Computed values

intermetallic ScTi2Rh3 in P4/mmm by r2SCAN -> ε_1 at 633 nm 1.5, imaginary part of the relative permittivity at 633 nm 17